Relaxed structures from a DFT study of the step HfCl4 → HfCl3* + Cl* on bare InP(110)

They can include metastable forms, forms that only their symmetry keeps from distorting, and reference structures, such as a clean host or a free molecule. Many lattices were held, and may come from another functional. Learned potentials proposed many of the starting structures, and made any amorphous part.

A slab (4 Cl, 1 Hf, 30 In and 30 P atoms), relaxed in r2SCAN+rVV10 with the first 24 atoms held:
65
Lattice="12.4857 0 0 0 11.7716 0 0 0 22" pbc="T T F"
P 2.082 1.655 4.75
P 6.243 1.657 4.751
P 10.404 1.655 4.75
P 2.081 7.543 4.752
P 6.243 7.545 4.751
P 10.405 7.543 4.752
In 0 0.414 5.401
In 4.163 0.413 5.401
In 8.323 0.413 5.401
In 0 6.3 5.401
In 4.162 6.301 5.401
In 8.323 6.301 5.401
In 2.083 2.927 6.98
In 6.243 2.928 6.981
In 10.403 2.927 6.98
In 2.08 8.813 6.984
In 6.243 8.815 6.982
In 10.406 8.813 6.984
P 0 4.403 7.058
P 4.162 4.407 7.061
P 8.323 4.407 7.061
P 0 10.293 7.063
P 4.161 10.292 7.063
P 8.325 10.292 7.063
In 4.174 0.024 9.142
In 12.484 0.027 9.137
P 6.254 1.516 9.145
P 10.395 1.511 9.14
In 12.472 5.891 9.137
P 2.085 7.368 9.122
P 6.246 7.397 9.14
P 10.397 7.388 9.148
In 8.321 -0.001 9.151
P 2.084 1.52 9.152
In 4.186 5.886 9.158
In 8.314 5.885 9.153
In 2.09 8.915 11.148
P 0.011 4.365 11.199
P 4.172 4.429 11.227
P 8.315 4.407 11.243
P 4.185 10.325 11.23
P 8.301 10.276 11.229
P 12.46 10.308 11.207
In 2.133 2.905 11.345
In 6.224 2.916 11.322
In 10.385 2.904 11.313
In 6.215 8.772 11.321
In 10.39 8.819 11.297
In 0.007 0.385 12.937
In 8.316 0.404 12.893
In 12.298 6.201 12.864
In 8.284 6.29 12.92
In 4.157 0.393 12.987
P 2.086 7.349 13.233
In 4.37 5.944 13.257
P 10.4 1.643 13.538
P 2.068 1.66 13.562
P 6.253 1.656 13.557
P 6.256 7.581 13.571
P 10.363 7.561 13.567
Cl 4.004 4.622 15.205
Hf 2.004 8.809 15.236
Cl 3.925 10.138 15.234
Cl 0.118 10.191 15.18
Cl 1.913 7.453 17.07

A slab (4 Cl, 1 Hf, 30 In and 30 P atoms), relaxed in rev-vdW-DF2 with the first 24 atoms held:
65
Lattice="12.4857 0 0 0 11.7716 0 0 0 22" pbc="T T F"
P 2.082 1.655 4.75
P 6.243 1.657 4.751
P 10.404 1.655 4.75
P 2.081 7.543 4.752
P 6.243 7.545 4.751
P 10.405 7.543 4.752
In 0 0.414 5.401
In 4.163 0.413 5.401
In 8.323 0.413 5.401
In 0 6.3 5.401
In 4.162 6.301 5.401
In 8.323 6.301 5.401
In 2.083 2.927 6.98
In 6.243 2.928 6.981
In 10.403 2.927 6.98
In 2.08 8.813 6.984
In 6.243 8.815 6.982
In 10.406 8.813 6.984
P 0 4.403 7.058
P 4.162 4.407 7.061
P 8.323 4.407 7.061
P 0 10.293 7.063
P 4.161 10.292 7.063
P 8.325 10.292 7.063
P 2.085 7.379 9.147
In 4.17 0.02 9.167
In 12.48 0.028 9.158
P 2.083 1.53 9.179
P 6.253 1.521 9.168
P 10.391 1.52 9.163
In 4.186 5.885 9.176
In 8.314 5.877 9.177
In 12.472 5.89 9.162
P 6.248 7.406 9.164
P 10.395 7.395 9.171
In 8.32 11.764 9.176
P 0.008 4.363 11.238
In 2.093 8.916 11.202
P 4.176 4.433 11.265
P 8.309 4.404 11.284
In 10.394 8.799 11.348
P 4.196 10.334 11.284
P 8.303 10.276 11.274
P 12.457 10.317 11.252
In 2.134 2.898 11.399
In 6.223 2.892 11.375
In 10.38 2.887 11.365
In 6.226 8.755 11.376
In 12.29 6.191 12.942
In 0.003 0.396 13.003
In 8.305 0.392 12.977
In 8.28 6.28 12.995
In 4.153 0.407 13.06
In 4.377 5.938 13.318
P 2.092 7.353 13.307
P 10.391 1.665 13.633
P 2.062 1.695 13.663
P 6.252 1.684 13.662
P 6.255 7.601 13.667
P 10.358 7.579 13.662
Cl 4.028 4.553 15.252
Hf 2.003 8.772 15.349
Cl 0.108 10.15 15.286
Cl 3.936 10.093 15.357
Cl 1.904 7.35 17.149

A slab (4 Cl, 1 Hf, 30 In and 30 P atoms), relaxed in PBEsol with the first 24 atoms held:
65
Lattice="12.4857 0 0 0 11.7716 0 0 0 22" pbc="T T F"
P 2.082 1.655 4.75
P 6.243 1.657 4.751
P 10.404 1.655 4.75
P 2.081 7.543 4.752
P 6.243 7.545 4.751
P 10.405 7.543 4.752
In 0 0.414 5.4
In 4.163 0.413 5.401
In 8.323 0.413 5.401
In 0 6.3 5.401
In 4.162 6.301 5.401
In 8.323 6.301 5.401
In 2.083 2.927 6.98
In 6.243 2.928 6.981
In 10.403 2.927 6.98
In 2.08 8.813 6.984
In 6.243 8.815 6.982
In 10.406 8.813 6.984
P 0 4.403 7.058
P 4.162 4.407 7.061
P 8.323 4.407 7.061
P 0 10.293 7.063
P 4.161 10.292 7.063
P 8.325 10.292 7.063
In -0.001 0.032 9.129
In 4.173 0.034 9.128
In 8.32 0.004 9.144
P 2.083 1.522 9.143
P 6.254 1.518 9.136
P 10.396 1.512 9.132
In 8.32 5.887 9.145
In 12.472 5.898 9.13
P 2.086 7.368 9.116
P 6.249 7.394 9.131
P 10.399 7.391 9.141
In 4.186 5.89 9.151
In 2.097 8.913 11.143
P 0.012 4.364 11.184
P 4.169 4.43 11.215
P 8.318 4.398 11.225
P 4.19 10.324 11.208
P 8.3 10.272 11.21
P 12.47 10.309 11.192
In 2.132 2.905 11.327
In 6.22 2.918 11.306
In 10.391 2.899 11.303
In 6.217 8.77 11.301
In 10.398 8.829 11.278
In 12.298 6.222 12.828
In 0.014 0.386 12.918
In 4.16 0.4 12.944
In 8.311 0.413 12.851
In 8.293 6.304 12.867
In 4.377 5.943 13.243
P 2.095 7.341 13.218
P 10.399 1.637 13.521
P 2.075 1.667 13.547
P 6.253 1.661 13.536
P 6.264 7.582 13.549
P 10.363 7.576 13.541
Cl 0.113 10.172 15.149
Cl 4.027 4.609 15.181
Hf 2.007 8.813 15.211
Cl 3.924 10.135 15.199
Cl 1.931 7.464 17.048
